DFT results

Compound; Space group; Case; Functional; Remark; Result
gaseous SiF2(NHtBu)⁺; -; singlet, cation of: (tert-butylamido)difluorosilicon; ωB97X-D3(BJ); -; zero point energy (ZPE) 3.999 eV
bare Ge(100) slab with p(2×2) dimer buckling; -; "surface Ge atom (bonded to 4 Ge; 1.6 Å below the surface's top heavy atom; one of 8 alike)"; r2SCAN on r2SCAN+rVV10 geometries; -; "Bader charge on Ge in the ground state -0.06 e; Bader charge on Ge in the core-hole state, including the charge of the hole -0.39 e"
gas-phase oxygen atom transfer (OAT) reaction of RuOF4 with CO forming RuF4 and CO2; -; -; r2SCAN-D4 on a saddle from the learned potential OrbMol-v2; "not checked against measurements; DFT didn't confirm this saddle"; "electronic energy change from the separated reactants to the transition structure on the singlet potential energy surface 83.7 kJ/mol; transition-state electronic energy relative to the separated reactants (quintet path) 143.5 kJ/mol"
delta-ZnCl2 (100); -; reaction Zn(THF)* + 2 Cl* → Zn vacancy + ZnCl2(THF)(g) at a top Zn atom (originally bonded to 4 Cl), 1.82 nm² surface cell; r2SCAN+rVV10; not checked against measurements; etch product desorption energy 2.44 eV
Ga2O3 in the amorphous state; -; "O atom (bonded to 3 Ga; 3.72 Å from the defect) at interstitial H (charge -1; as a hydroxyl; nearest metals Ga at 2.4 Å, Ga at 2.4 Å, Ga at 2.8 Å, Ga at 3.2 Å and Ga at 3.4 Å)"; LAK on r2SCAN geometries; "such values missed their lab check; a learned potential made the glass; metals trap two of the electrons, and in HSE06 such forms are almost never as stable as charge +1; includes a lasting rearrangement of the glass; the sign means little, as η is near 1"; C_Q(¹⁷O) 2.73 MHz
bare molybdenum(110); -; reaction CF3COOH → C2OF3* + O* + H* (in which further bonds part too), 1.12 nm² supercell; r2SCAN+rVV10; "not checked against measurements; other bonds change too"; energy of the adsorbed products relative to the separated reactants, with surface annealing -5.13 eV
gallium-doped 4H-SiC (P6_3mc) with [Ga_C] = 7.6×10²⁰ cm⁻³ (1.56% of that sublattice); -; periodic array of neutral dopants, site beside 4 Si (hexagonal), at the undoped r2SCAN lattice, site symmetry 3m; r2SCAN; "not checked against measurements; another form is close in energy, and other methods may prefer it"; "average linear lattice strain if the cell were allowed to relax 0.427 %; relative change in lattice parameter c on relaxing the cell 0.531 %; stress-free strain perpendicular to c 0.375 %; Δa/a per unit doping concentration 5.64 Å^3; theoretical ΔEg from dopant-induced strain only -0.007 eV"
O at the Σ3 (112)[1-10] symmetric tilt grain boundary in bcc W; -; one solute atom per 0.74 nm²; r2SCAN; this method missed its lab check; minimum segregation energy over all sites, relative to an interstitial site in bulk W (negative if bound) -1.77 eV
bare C54-TiSi2(001); -; Ru atom (bonded to 6 C, and to 2 Si and 2 Ti of the surface) of intact adsorbed RuCp2, coverage 0.64 per nm²; PBEsol ΔSCF on r2SCAN+rVV10 geometries; "not checked against measurements; the thin slab distorts; the surface is metastable, as it has a lower form; partly dissociated, with a bond stretched by over 18%; less sure for a transition metal in a compound"; core-level Ru 3d5/2 binding-energy shift (relative to Ru bonded to 10 C in gaseous RuCp2, after adding the adsorbate-free surface's work function) -1.83 eV
H-passivated 4H-SiC(11-20); -; reaction H* + H* → H2(g) (recombinative desorption) at two bonded surface atoms (Si-H and C-H), 1.07 nm² surface cell; ωB97M-V//r2SCAN+rVV10; not checked against measurements; "reaction energy ΔEr to the isolated products 3.17 eV; reaction energy to the adsorbed products, before desorption 3.05 eV; product desorption energy 0.12 eV"
isolated neutral Zn–Ga diatomic system; -; pair energy minus the sum of the isolated-atom energies, lowest state found; scalar-relativistic Hartree-Fock; not checked against measurements; "interaction energy at a separation of 0.25 Å 9565.1 eV; interaction energy at a separation of 0.3 Å 6270.6 eV; interaction energy at a separation of 0.35 Å 4201.0 eV; interaction energy at a separation of 0.4 Å 2835.5 eV; interaction energy at a separation of 0.45 Å 1984.7 eV; interaction energy at a separation of 0.5 Å 1441.3 eV"
CH3NH2* → CH3* + NH2* on the Si-terminated TiSi(210) surface (b < c < a); -; -; harmonic transition-state theory on r2SCAN+rVV10//rev-vdW-DF2; the same calculation in rev-vdW-DF2 missed its lab check on barriers; "log10(kf/s⁻¹) at 200 °C -10.1; log10(kf/s⁻¹) at 300 °C -6.1; log10(kf/s⁻¹) at 400 °C -3.4; log10 of the backward rate constant in site⁻¹ s⁻¹ at 300 °C and unit coverages -6.1; reactive sticking coefficient at 300 °C (log10) -10.4"
amorphous ternary oxide containing indium and gallium in a mole ratio of 1 to 2; -; "In atom (bonded to 5 O; to 6 O without the defect; 2.46 Å from the defect) at an O vacancy (charge +2; the missing O was bonded to 2 In and 2 Ga; nearest metals In at 2.1 Å, Ga at 2.4 Å, Ga at 2.5 Å, In at 2.5 Å and Ga at 3.6 Å)"; r2SCAN; "not checked against measurements; a learned potential made the glass; without the cell's charged background, about 0.2 eV higher per unit of positive charge; with the core hole its sign may differ"; "ΔEB(In 1s, initial state) with respect to the pristine-film In average -0.35 eV; defect-induced initial-state shift in the In 1s binding energy of the same atom 0.35 eV"
single Ti-for-Ir substitution 0.8 Å under the terminating Si plane of IrSi(011); -; crystal axes b, a, c in order of increasing length; r2SCAN+rVV10 on rescaled rev-vdW-DF2 geometries; the same calculation in rev-vdW-DF2 missed its lab check on pure metals; "substitutional formation energy E_form (Ti supplied by solid titanium, Ir removed to solid iridium) 0.04 eV; energy change on moving the impurity to this site from an equivalent site 3.5 Å below the surface 0.13 eV"
CHNH2(ads) → CHNH(ads) + H(ads) on tetragonal MoSi2(110) (Mo/Si termination); -; -; harmonic transition-state theory on r2SCAN+rVV10//rev-vdW-DF2; the same calculation in rev-vdW-DF2 missed its lab check on barriers; "log10(kf/s⁻¹) at 200 °C 3.8; log10(kf/s⁻¹) at 300 °C 5.4; log10(kf/s⁻¹) at 400 °C 6.5; log10 of the backward rate constant in site⁻¹ s⁻¹ at 300 °C and unit coverages -1.6"
Ge(OH)2⁺ formation from gas-phase GeH(OH)2 (e⁻ + GeH(OH)2 → Ge(OH)2⁺ + H + 2e⁻); -; -; ωB97M-V//ωB97X-D3(BJ); not checked against measurements; thermochemical threshold Eth(0 K) 10.72 eV
single Li adatom on free-standing monolayer h-BN containing a B monovacancy with its 3 edge atoms substituted by O; -; -; RPBE on r2SCAN+rVV10 geometries; not checked against measurements; through-sheet diffusion barrier from where the atom lands 1.05 eV
gaseous Rh(NH2)(OAc)2; -; name: bis(acetato)(amido)rhodium; ωB97M-V//ωB97X-D3(BJ); -; singlet-to-triplet electronic energy change 0.33 eV
gas-phase dissociative ionization e⁻ + MgEt(OH) → MgEt⁺ + OH + 2 e⁻; -; -; PBE0-D3(BJ)//ωB97X-D3(BJ); not checked against measurements; thermochemical threshold Eth(0 K) 10.95 eV
wurtzite GaN; P63mc; O on N's site next to a vacancy of Ga, charge -1, spin 1/2, about C1 symmetry, nucleus: Ga with 4 N at 1.92 to 1.95 Å, 1.92 Å from the atom with the most spin; HSE06; the isotropic part lacks core polarization; "principal value of A(⁶⁹Ga) closest to zero -102 MHz; intermediate-magnitude principal value of the ⁶⁹Ga hyperfine tensor -105 MHz; largest-magnitude principal value of the ⁶⁹Ga hyperfine tensor -106 MHz"
Si(110) surface covered with adsorbed hydrogen; -; reaction H* + H* → H2(g) (recombinative desorption) at two bonded surface atoms (Si-H and Si-H), 1.25 nm² surface cell; HSE06-D3(BJ)//r2SCAN+rVV10 with a CCSD(T) cluster correction; r2SCAN+rVV10 missed its lab check on barriers; "activation barrier 3.08 eV; reverse barrier from the adsorbed products 0.86 eV"
zinc-blende-type Zn0.67Mg0.33O alloyed with Ga, with cation-site fractions of 12.5% Ga and 6.25% compensating vacancies; -; zero pressure, one Zn23Mg16Ga6O48 SQS; HSE06 on r2SCAN+rVV10 geometries; not checked against measurements; "E_VBM − E_VBM(wurtzite), aligned at the anions 0.12 eV; conduction-band offset relative to the wurtzite phase, aligned at the anions -0.13 eV"
amorphous SiO2 containing one OH for every six silicon atoms (simulated as Si36O75H6); -; reaction Si-OH + HF → Si-F + H2O of one molecule with one Si-OH bond, at one 1.62 Å bond picked for a low transition state, with the attacked Si bonded to 4 O, and the leaving O to 1 H and 1 Si at an angle of 118° to the bond, with the molecule beside it, before it reacts; r2SCAN+rVV10; the glass is a bond-switching model; "attacked-Si Bader charge 3.25 e; Bader charge q(O) of the leaving atom -1.46 e; QTAIM charge of the molecule's F atom -0.80 e; q_Bader(transferred H) 0.75 e"
SbCl⁺ formation from gas-phase SbCl2 (e⁻ + SbCl2 → SbCl⁺ + Cl + 2e⁻); -; -; r2SCAN-D4//ωB97X-D3(BJ); not checked against measurements; thermochemical threshold Eth(0 K) 11.74 eV